DFT results

[r2SCAN] Dy1 Pd12 Th3 (space group P4/mmm, #123): width of the transparency window above the lowest plasmon = 0.20 eV, width of the spectral range with hyperbolic behavior = 0.00 eV, chroma √(a*² + b*²) = 2, perceptual lightness L* = 77, redness (a*) = 1, color coordinate b* = -2
[r2SCAN] In1 S8 Zr4 (space group R-3m, #166): width of the transparency window above the lowest plasmon = 0.99 eV, width of the spectral range with hyperbolic behavior = 0.48 eV, chroma √(a*² + b*²) = 10, perceptual lightness L* = 61, redness (a*) = 0.00, color coordinate b* = -10
[r²SCAN+rVV10] Au1 Ca3 (space group Pnma, #62): width of the transparency window above the lowest plasmon = 0.00 eV, width of the spectral range with hyperbolic behavior = 0.00 eV, chroma √(a*² + b*²) = 5, perceptual lightness L* = 85, redness (a*) = -1, color coordinate b* = 5
[r2SCAN] Ba1 Nb1 O6 Sr1 Zr1 (space group F-43m, #216): width of the transparency window above the lowest plasmon = 3.01 eV, width of the spectral range with hyperbolic behavior = 0.00 eV, chroma √(a*² + b*²) = 13, perceptual lightness L* = 27, redness (a*) = -6, color coordinate b* = -12
[r²SCAN+rVV10] As1 Cu2 (space group P4/nmm, #129): width of the transparency window above the lowest plasmon = 0.00 eV, width of the spectral range with hyperbolic behavior = 0.00 eV, chroma √(a*² + b*²) = 28, perceptual lightness L* = 65, redness (a*) = 19, color coordinate b* = -21
[r2SCAN] Cu1 S8 Zr4 (space group F-43m, #216): width of the transparency window above the lowest plasmon = 0.32 eV, width of the spectral range with hyperbolic behavior = 0.00 eV, chroma √(a*² + b*²) = 8, perceptual lightness L* = 67, redness (a*) = 2, color coordinate b* = 7
[r2SCAN] K2AuGa (space group R3m): width of the transparency window above the lowest plasmon = 0.25 eV, width of the spectral range with hyperbolic behavior = 1.67 eV, chroma √(a*² + b*²) = 4, perceptual lightness L* = 77, redness (a*) = 2, color coordinate b* = 3
[r2SCAN] Nb4 O9 Sr2 Ta1 (space group P4/mmm, #123): width of the transparency window above the lowest plasmon = 0.00 eV, width of the spectral range with hyperbolic behavior = 0.49 eV, chroma √(a*² + b*²) = 21, perceptual lightness L* = 67, redness (a*) = -12, color coordinate b* = 18